DFT results

Within BEEF-vdW, Al2Cl2SSe (P-1, No. 2) is found to have a calculated lowest direct bandgap of 3.906 eV.

Within r2SCAN, Ag2ZnSiTe4 (I-4) (on the lattice of Ag2ZnTiTe4) is found to have a mean distance to the closest neighbouring atom of 2.640 Å and an average distance from the Si site to its 4 nearest neighbors of 2.560 Å.

Within PBEsol, Na2CdGeTe2Se2 (C2) (on the lattice of Ag2CdGeTe2Se2) is found to have a frequency of the lowest Γ-point optical mode (negative values denote imaginary frequencies) of 16.58 1/cm.

CaCu2GeTe4 (I-42m, No. 121) (-2.4% biaxial strain in the (100) plane) was studied in r2SCAN, where its frequency of the lowest Γ-point optical mode (negative values denote imaginary frequencies) equals 19.16 1/cm.

Within HSE06, GeMgO3 (R32, No. 155) is found to have an electron effective mass m* of 0.33 m_0.

Within r2SCAN, InGaP2 (P-4m2) (2 + 2 superlattice) is found to have a density ρ of 4.467 g/cm³, a mean distance to the closest neighbouring atom of 2.442 Å, an a-axis length of 4.004 Å, a c lattice constant of 11.43 Å, an avg. distance from In to its 4 NNs of 2.529 Å and an avg. distance from Ga to its 4 NNs of 2.394 Å.

MgHg3O4 (Cmcm) was studied in r2SCAN (remark: doubtful: it includes the strain energy of another functional's geometry), where its formation enthalpy equals -0.89 eV per atom.

Cd3ZnS2Se2 (R3m) was studied in HSE06, where its formation enthalpy equals -0.80 eV per atom.